DFT results

According to r²SCAN, Zr₂Si₂TeSe (space group P4mm) (-2% biaxial strain parallel to (110)) has a wavenumber of the lowest-lying optical phonon at the Brillouin zone centre (negative if imaginary) of 87.26 cm-1.
At the LDA level, NaGaAs (space group C2/m) (at p = 6 GPa) shows a wavenumber of the lowest-lying optical phonon at the Brillouin zone centre (negative if imaginary) of 78.87 cm-1.
At the GGA-PBEsol level, Ga₃As₃Te₄Se₂ (space group P-1) shows a wavenumber of the lowest-lying optical phonon at the Brillouin zone centre (negative if imaginary) of -63.13 cm-1.
At the GGA-PBEsol level, delafossite copper gallium oxide (space group R-3m) (+1.6% uniaxial strain parallel to [0001]) shows a wavenumber of the lowest-lying optical phonon at the Brillouin zone centre (negative if imaginary) of 130.2 cm-1, a mean electronic dielectric constant ε∞ of 6.003, a directionally averaged long-wavelength refractive index of 2.450 and a birefringence Δn (ne − no) of -0.279.
According to PET-MAD-S 1.6 (machine-learned potential), AuCu₂SbS₄ (space group I-42m) (-1% uniaxial strain parallel to [001]) has a wavenumber of the lowest-lying optical phonon at the Brillouin zone centre (negative if imaginary) of -33.02 cm-1.
At the LDA level, ScZr2MgN (space group P4/mmm) (+2.4% biaxial strain in the (001) plane) shows a wavenumber of the lowest-lying optical phonon at the Brillouin zone centre (negative if imaginary) of 174.5 cm-1.
According to SevenNet-l3i5 (machine-learned potential), ZnSiS₃ (space group R-3) has a wavenumber of the lowest-lying optical phonon at the Brillouin zone centre (negative if imaginary) of 73.81 cm-1.
At the GGA-PBEsol level, RuIr₅ (space group Cmmm) (+3% biaxial strain parallel to (001)) shows a wavenumber of the lowest-lying optical phonon at the Brillouin zone centre (negative if imaginary) of 94.74 cm-1.
According to rVV10, Zr3S4Te2 (space group P-3m1) (+0.5% biaxial strain in the (0001) plane) has a wavenumber of the lowest-lying optical phonon at the Brillouin zone centre (negative if imaginary) of 19.14 cm-1.
According to r²SCAN, Ag₂Sb (space group C2/c) has a wavenumber of the lowest-lying optical phonon at the Brillouin zone centre (negative if imaginary) of 30.10 cm-1.
According to SevenNet-l3i5 (machine-learned potential), Mg3Zn2Se5 (space group I-4m2) has a wavenumber of the lowest-lying optical phonon at the Brillouin zone centre (negative if imaginary) of 42.79 cm-1.
At the PET-OMAD-S (machine-learned potential) level, HgZnSSe (space group R3m) (-1.5% biaxial strain in the (0001) plane, other dimensions held) shows a wavenumber of the lowest-lying optical phonon at the Brillouin zone centre (negative if imaginary) of 20.04 cm-1.
At the GFN1-xTB (tight binding) level, alpha-Ti (space group P63/mmc) (+1% uniaxial strain along [11-20], other dimensions held) shows a wavenumber of the lowest-lying optical phonon at the Brillouin zone centre (negative if imaginary) of 151.3 cm-1.
According to GGA-PBEsol, PdNiIn₂ (space group Fm-3m) has a wavenumber of the lowest-lying optical phonon at the Brillouin zone centre (negative if imaginary) of 98.87 cm-1, an electron-phonon interaction constant lambda of 0.508 and an electronic MFP λe (T = 300 K) of 9.435 nm.
According to r²SCAN, LiBSe₂ (space group I-42d) has a wavenumber of the lowest-lying optical phonon at the Brillouin zone centre (negative if imaginary) of 95.03 cm-1, a mean electronic dielectric constant ε∞ of 5.774, a directionally averaged long-wavelength refractive index of 2.403 and a birefringence Δn (ne − no) of 0.021.
According to GGA-PBEsol, CaAgBi (space group P6₃mc) has a wavenumber of the lowest-lying optical phonon at the Brillouin zone centre (negative if imaginary) of 57.42 cm-1.
At the r²SCAN+D3(BJ) level, Sc3VO4Br4 (space group Fmm2) shows a wavenumber of the lowest-lying optical phonon at the Brillouin zone centre (negative if imaginary) of 49.35 cm-1.
According to SevenNet-0 (machine-learned potential), CuAlSn₂O₆ (space group R3) (at p = 4 GPa) has a wavenumber of the lowest-lying optical phonon at the Brillouin zone centre (negative if imaginary) of 91.13 cm-1.
According to GGA-PBEsol, GaSb₂O₄Br (space group P4/mmm) has a wavenumber of the lowest-lying optical phonon at the Brillouin zone centre (negative if imaginary) of -91.37 cm-1, a mean electronic dielectric constant ε∞ of 6.859, a photon energy at which the absorption coefficient reaches 10 μm⁻¹ of 2.873 eV, a reflectance R at λ = 589 nm of 24.58 %, a n(589 nm) of 2.964 and an imaginary part of the refractive index at 589 nm of 0.075.
At the SevenNet-l3i5 (machine-learned potential) level, Y₂CrN (space group R-3m) (+1.5% biaxial strain parallel to (0001)) shows a wavenumber of the lowest-lying optical phonon at the Brillouin zone centre (negative if imaginary) of 101.7 cm-1.
At the B3LYP level, CN (space group Pnnm) shows a wavenumber of the lowest-lying optical phonon at the Brillouin zone centre (negative if imaginary) of 287.7 cm-1.
According to PET-OMat-S (machine-learned potential), chalcopyrite CuAlSe2 (space group I-42d) (+0.75% uniaxial strain along [110]) has a wavenumber of the lowest-lying optical phonon at the Brillouin zone centre (negative if imaginary) of 55.58 cm-1.
At the r²SCAN+rVV10 level, aluminum monosulfide (space group R-3m) shows a wavenumber of the lowest-lying optical phonon at the Brillouin zone centre (negative if imaginary) of 92.28 cm-1, an average lattice thermal conductivity at 300 K of 30.47 W/(m K), a κ_lat ⊥ c at 300 K of 44.60 W/(m K), a κL along the c axis at 300 K of 2.225 W/(m K) and an average κL at 300 K (isotopically pure) of 30.95 W/(m K).
At the MACE-MPA-0 (machine-learned potential) level, GaAlBP₃ (space group Imm2) shows a wavenumber of the lowest-lying optical phonon at the Brillouin zone centre (negative if imaginary) of 100.7 cm-1.